Simulation summary

formula & symmetry & method & result \\
\hline
ScTiAl & P63/mmc & r²SCAN & unscreened free-carrier plasma energy ħω_p 2.16 eV; lowest bare plasma energy over all polarisations 2.05 eV; lowest plasmon excitation energy 14.74 eV; localised surface plasmon Q factor (−ε$_1$/ε$_2$) for 633 nm light 0.08; solar absorptance of an opaque sample 44 %; light transmittance τ$_v$ of a 10 nm layer 25 % \\
GaCoGe & P4/nmm & r²SCAN & unscreened free-carrier plasma energy ħω_p 4.11 eV; lowest bare plasma energy over all polarisations 2.87 eV; lowest plasmon excitation energy 17.98 eV; solar absorptance of an opaque sample 53 %; light transmittance τ$_v$ of a 10 nm layer 29 %; width of the energy range where the principal components of Re ε differ in sign 0.00 eV \\
Zn5GaAl2 & Pbam & r²SCAN & unscreened free-carrier plasma energy ħω_p 10.98 eV; lowest bare plasma energy over all polarisations 10.46 eV; lowest plasmon excitation energy 13.69 eV; localised surface plasmon Q factor (−ε$_1$/ε$_2$) for 633 nm light 1.1; solar absorptance of an opaque sample 11 %; light transmittance τ$_v$ of a 10 nm layer 12 % \\
Zr2Ni3AgAl2 & P3m1 & r²SCAN & unscreened free-carrier plasma energy ħω_p 3.26 eV; lowest bare plasma energy over all polarisations 1.64 eV; lowest plasmon excitation energy 14.83 eV; solar absorptance of an opaque sample 49 %; light transmittance τ$_v$ of a 10 nm layer 22 %; width of the energy range where the principal components of Re ε differ in sign 0.00 eV \\
Rh$_3$Ba$_5$ & P6$_3$/mcm & r²SCAN & unscreened free-carrier plasma energy ħω_p 2.05 eV; lowest bare plasma energy over all polarisations 1.82 eV; lowest plasmon excitation energy 5.34 eV; solar absorptance of an opaque sample 46 %; light transmittance τ$_v$ of a 10 nm layer 27 %; width of the energy range where the principal components of Re ε differ in sign 0.00 eV \\
ordered Ba$_{0.8}$Sr$_{0.2}$Au & P4/mmm & r²SCAN & unscreened free-carrier plasma energy ħω_p 4.66 eV; lowest bare plasma energy over all polarisations 4.34 eV; lowest plasmon excitation energy 9.17 eV; localised surface plasmon Q factor (−ε$_1$/ε$_2$) for 633 nm light 0.43; solar absorptance of an opaque sample 45 %; light transmittance τ$_v$ of a 10 nm layer 57 % \\
GaCu$_3$Pd$_{12}$ & P4/mmm & r²SCAN & unscreened free-carrier plasma energy ħω_p 5.29 eV; lowest bare plasma energy over all polarisations 5.18 eV; localised surface plasmon Q factor (−ε$_1$/ε$_2$) for 633 nm light 0.72; solar absorptance of an opaque sample 28 %; light transmittance τ$_v$ of a 10 nm layer 25 %; width of the energy range where the principal components of Re ε differ in sign 0.00 eV \\
IrCoMnV & Pmmm & r²SCAN & unscreened free-carrier plasma energy ħω_p 4.14 eV; lowest bare plasma energy over all polarisations 3.53 eV; lowest plasmon excitation energy 14.62 eV; solar absorptance of an opaque sample 41 %; light transmittance τ$_v$ of a 10 nm layer 14 %; width of the energy range where the principal components of Re ε differ in sign 0.00 eV \\